Simulation summary

Fr₂Mo₂O₇ (space group P-1)
functional: HSE06
calculated min. direct gap: 5.63 eV

CrFO (space group P-3)
functional: r2SCAN+U+rVV10
energy barrier for interlayer sliding: 2.04 meV/Å^2

PmCuO2 (space group R-3m)
functional: r²SCAN
remark: 4f levels left out
calculated energy band gap: 2.75 eV

Cl₆Ge₂H₄PTl (space group P2₁)
functional: r2SCAN+rVV10
volumetric mass density: 3.31 g/cm^3
signed distance to the hull of all other phases (positive above): 1 meV/atom
cohesive energy: 2.97 eV/atom

Sr2AgGe3(PO4)6 (space group P1)
functional: r2SCANh
remark: the magnetic order is undecided
magnetic moment per atom: 0.00 Bohr magnetons per atom

CaY14HfON15 (space group Imm2)
functional: r2SCAN+rVV10
V/N: 14.3 Å³ per atom

CdO₃Pt (space group Pnma)
functional: r²SCAN
volumetric mass density: 10.29 g/cm^3
signed distance to the hull of all other phases (positive above): 96 meV/atom
cohesive energy: 3.88 eV/atom

LaO₁₃Sr₃Ta₃ (space group P1)
functional: r²SCAN
electronic contribution to the dielectric constant: 4.46
lowest Γ-point optical vibrational wavenumber: 69 cm-1
ω_max(Γ) with LO–TO splitting: 928 cm-1

cubic strontium tin oxide (space group Pm-3m), (110) surface
functional: r²SCAN
surface energy σ: 1.40 J m-2

BaCu₂P₄ (space group Fddd), (013) surface
functional: r²SCAN
surface energy σ: 0.61 J m-2

HgMn₆O₁₃ (space group P-1)
functional: r2SCAN+U
volumetric mass density: 4.98 g/cm^3
signed distance to the hull of all other phases (positive above): 40 meV/atom

pyrite-type platinum dibismuthide (space group Pa-3)
functional: r2SCAN+rVV10
enthalpy of formation: -0.27 eV/atom

aluminium orthovanadate (AlVO₄) (space group C2/m)
functional: r2SCAN+rVV10
volumetric mass density: 3.73 g/cm^3
signed distance to the hull of all other phases (positive above): -32 meV/atom
cohesive energy: 6.23 eV/atom

MgZrN2 (space group R3m), neutral N vacancy, N-rich
functional: r²SCAN
formation enthalpy: 3.03 eV

trihafnium tetranitride (Hf₃N₄) (space group R-3m)
functional: r2SCAN+rVV10
magnetic moment per atom: 0.00 Bohr magnetons per atom

CaIn2As2 (space group R-3m)
functional: r²SCAN
elastic shear modulus: 34 GPa
Young modulus: 83 GPa